DFT results

When a surface Si atom (bonded to 4 Ni and Si, and to O of the adsorbate; 0.1 Å below the adsorbate-free surface's top heavy atom; one of 2 alike) beside intact adsorbed hexafluoroacetylacetone (enol) on bare Pnma-NiSi(010) (shortest cell edge along b) (θ = 0.89 nm⁻²) is calculated with r2SCAN+rVV10 (remark: the thin slab distorts; the surface is metastable, as it has a lower form), the shortest bond length Si-Ni is 2.23 Å, the longest bond length Si-Ni is 2.41 Å, the bond length Si-Si is 2.48 Å and the bond length Si-O (to the adsorbate) is 1.83 Å.